1. a-In-Ga-O (cation ratio In:Ga = 1:5), O atom (of a hydroxyl; neighbours Ga at 2.00 Å (which has 5 O), In at 2.17 Å (6 O), In at 2.43 Å (5 O); H at 0.981 Å; 0.98 Å from the defect) at an O vacancy holding two H (charge +2; as one H on metal and a hydroxyl; the missing O was bonded to 3 Ga; nearest metals Ga at 1.9 Å, Ga at 2.2 Å, Ga at 2.3 Å, In at 3.5 Å and Ga at 3.7 Å): HSE06 on r2SCAN geometries (remark: such values missed their lab check; a learned potential made the glass) quadrupole coupling C_Q of ¹⁷O 5.28 MHz, field-gradient asymmetry η 0.71
2. Ge (Fd-3m) with Ti on 1.56% of the Ge sites (6.8×10²⁰ cm⁻³), periodic array of neutral dopants, at the undoped r2SCAN lattice, no spin-orbit coupling, conduction band edge taken at L: LAK on r2SCAN geometries (remark: not checked against measurements) calculated mean energy of the impurity band in the gap (above the valence band edge) 0.87 eV, calculated bottom of the impurity band in the gap (above the valence band edge) 0.74 eV, calculated top of the impurity band in the gap (above the valence band edge) 0.98 eV, filling of the impurity band in the gap 0.0 %, share on Ti of the impurity band in the gap 76 %, share on Ti's neighbors of the impurity band in the gap 4 %